First-principles data

SrMg2Rh2 in #127, (100) slab, film 11.6 angstroms in thickness by rMGGAC → work function 3.7 eV
ScTeSe4 in #12, nanosheet, N = 2 layers by HSE06+D3(BJ) (remark: doubtful) → work function 6.1 eV
VO2 (vanadium(IV) oxide) in #63, (110) slab, film 4.7 angstroms in thickness by PBEsol → work function 5.6 eV; vs experimental value: VO2 (P21/c): work function 4.81 eV
beta-molybdenum monoboride, (100) slab, film 6.3 angstroms in thickness by AM05 → work function 4.1 eV
Hf3Ti2TaN6 in C2/m, (010) surface, 9.3 Å film by HISS → work function 2.8 eV
Hf2Ni2Ga in #127, (101) slab, film 11.8 angstroms in thickness by HSE06 → work function 3.5 eV
BaSrCu2Si2, (11-20) surface slab, ~8 Å thick, outermost Ba replaced by Ca by AM05 → work function 3.2 eV
PtCuAl4 in #12, (001) slab, film 14.1 angstroms in thickness by r2SCAN → work function 4.5 eV
Ta3Al in #63, (001) slab, film 9.3 angstroms in thickness by r2SCAN+SOC → work function 4.9 eV
VIr5 in #65, (100) slab, film 7.6 angstroms in thickness by PBEsol → work function 5.3 eV
Ta2WTiC4, (100) film, about 9 Å thick, with V for the outermost Ti by MS-B86bl → work function 3.5 eV
Mg4PdZn2, (0001) surface slab, ca. 7 Å thick, in the ordered crystal's own setting, outermost Mg sites occupied by Cd by BEEF-vdW → work function 4.3 eV
TiZn3 in #194, (0001) slab, film 10.7 angstroms in thickness by LDA → work function 4.3 eV
Zr2Mo3Si4 in #14, (010) slab, film 10.1 angstroms in thickness by HSE06 → work function 3.6 eV
SrPdZnSn2, (100) surface slab, ca. 9 Å thick, in the ordered crystal's own setting, outermost Pd sites occupied by Au by LDA → work function 3.9 eV
SrCuCrAs2 in #119, (100) slab, film 6.0 angstroms in thickness by PBEsol → work function 3.6 eV
ZrTiGe in #139, (001) slab, film 7.4 angstroms in thickness by HISS → work function 3.3 eV
Pd6Ag2B in #225, (111) slab, film 9.3 angstroms in thickness by r2SCAN+SOC → work function 4.8 eV
Hf3Se in #82, (110) slab, film 15.3 angstroms in thickness by HSE06 → work function 3.2 eV
TiTaSn in #139, (001) slab, film 14.6 angstroms in thickness by rVV10 → work function 4.2 eV
Sn5S6Se4, Cl substituting for S (site 2 of 3) in a sheet, 1 in 12 by PBEsol (remark: doubtful) → work function 5.1 eV
Hf2Pt2GaBi in #122, (110) slab, film 6.7 angstroms in thickness by HSE12 (remark: doubtful) → work function 4.2 eV
Ba2SrAg in Pnma, (100) surface, 12.7 Å film by PBEsol → work function 2.4 eV
Nb3Ru4Al in #123, (110) slab, film 10.8 angstroms in thickness by BEEF-vdW → work function 4.5 eV
In5N3As2 in #166, (11-20) slab, film 6.9 angstroms in thickness by r2SCAN → work function 4.6 eV
Sr3Zn2Sn4 in C2/m, (010) surface, 9.3 Å film by HISS → work function 3.5 eV
ScSe in P-6m2, (11-20) surface, 16.3 Å film by rev-vdW-DF2 → work function 3.7 eV
TaPd2 in #71, (100) slab, film 4.3 angstroms in thickness by rev-vdW-DF2 → work function 4.7 eV
YAgAl4Ge2 in #166, (11-20) slab, film 10.5 angstroms in thickness by LDA → work function 4.4 eV
Fe2CoPt3 in #10, (110) slab, film 9.2 angstroms in thickness by PBEsol → work function 5.0 eV
BiSb3SeTe5, Pb dopant on a Sb site (PbSb) (site 2 of 3) in a sheet, site fraction 1/6 by PBEsol (remark: doubtful) → work function 5.1 eV
Pt4Sn in #87, (110) slab, film 8.9 angstroms in thickness by PBEsol → work function 5.0 eV